## zincblende ZnS with 8.33% Mg cation substitution, stress-free, one quasi-random Zn44Mg4S48 cell
DFT (PBEsol) results
remark: not checked against measurements
a-axis lattice parameter: 5.381 Å

## polar Pca2₁ phase of ZrO₂ with 18.8 cat.% Tb and compensating vacancies on 4.69% of O sites, stress-free, one quasi-random Zr26Tb6O61 cell
HSE06 hybrid DFT results
remark: not checked against measurements; the polar phase is strongly distorted; a more distorted form of the stress-free polar phase is lower
a-axis lattice parameter: 5.255 Å
cell length b: 5.136 Å
unit-cell edge c: 5.170 Å

## zinc blende AlN with Mg on 12.5% of the cation sites and compensating vacancies on 4.17% of the N sites, stress-free, one quasi-random Al42Mg6N46 cell
DFT-LDA results
remark: not checked against measurements
a-axis lattice parameter: 4.397 Å

## W5Si3 [I4/mcm], W5Si3-type structure
RPBE results
a-axis length: 9.704 Å
unit-cell edge length c: 4.996 Å
experiment: a = 9.601 Å (tetragonal)